At the GGA-PBEsol level, the (101) surface of LaMn2Ge2 (I4/mmm) (3.8 Å film) shows a density of states N(E) averaged over approximately E_F ± 0.2 eV of 0.864 states/eV per atom, a spin polarisation near the Fermi level of -11.18 % and a maximum local spin moment of 2.986 μB.

At the PBE+D3(BJ) level, trigonal Pt3Se4Te2 (No. 156) shows a density of states N(E) averaged over approximately E_F ± 0.2 eV of 0.328 states/eV per atom.

According to GGA-PBE, a (110)-oriented tetragonal MnFe2Ni surface (No. 123) (3.4 Å film) has a density of states N(E) averaged over approximately E_F ± 0.2 eV of 1.277 states/eV per atom, a spin polarisation near the Fermi level of -41.07 % and a maximum local spin moment of 3.063 μB.

According to GGA-PBEsol, a (11-20)-oriented rhombohedral CuZn surface (No. 166) (6.5 Å film) has a density of states N(E) averaged over approximately E_F ± 0.2 eV of 0.417 states/eV per atom.

According to r²SCAN+D3(BJ), a (110)-oriented rock salt TaC surface (No. 225) (11.0 Å film) has a density of states N(E) averaged over approximately E_F ± 0.2 eV of 0.339 states/eV per atom.

According to GGA-PBE, a (100)-oriented tetragonal CeRuPO surface (No. 129) (6.0 Å film) (remark: doubtful) has a density of states N(E) averaged over approximately E_F ± 0.2 eV of 1.399 states/eV per atom.

According to GGA-PBEsol, a (11-20)-oriented hexagonal MnBi surface (No. 194) (6.3 Å film) has a density of states N(E) averaged over approximately E_F ± 0.2 eV of 0.523 states/eV per atom, a spin polarisation near the Fermi level of -12.06 % and a maximum local spin moment of 3.756 μB.

According to SCAN, a (001)-oriented cubic Li surface (No. 225) (10.8 Å film) has a density of states N(E) averaged over approximately E_F ± 0.2 eV of 0.465 states/eV per atom.

At the GGA-PBE level, a (11-20)-oriented trigonal NiCuAl3 surface (No. 156) (4.1 Å film) shows a density of states N(E) averaged over approximately E_F ± 0.2 eV of 0.479 states/eV per atom.

According to DFT-LDA, a (110)-oriented B32 LiAl surface (4.5 Å film) has a density of states N(E) averaged over approximately E_F ± 0.2 eV of 0.325 states/eV per atom.

According to GGA-PBE, a (001)-oriented film of In (about 11 Å thick) has a density of states N(E) averaged over approximately E_F ± 0.2 eV of 0.549 states/eV per atom.

At the GGA-PBEsol level, hexagonal Li2AgP (No. 194) shows a density of states N(E) averaged over approximately E_F ± 0.2 eV of 0.071 states/eV per atom.

According to GGA-PBEsol, a (110)-oriented film of HfRu (about 11 Å thick, with Nb for the outermost Hf) has a density of states N(E) averaged over approximately E_F ± 0.2 eV of 0.573 states/eV per atom.

According to r²SCAN+D3(BJ), Cu3Au-type Au3Li (remark: doubtful) has a density of states N(E) averaged over approximately E_F ± 0.2 eV of 0.243 states/eV per atom.

At the optB88-vdW level, a (111)-oriented L12 Pt3Zn surface (No. 221) (4.5 Å film) shows a density of states N(E) averaged over approximately E_F ± 0.2 eV of 0.963 states/eV per atom.

According to revPBE, a (100)-oriented orthorhombic IrNiGe2 surface (No. 31) (3.6 Å film) has a density of states N(E) averaged over approximately E_F ± 0.2 eV of 0.683 states/eV per atom.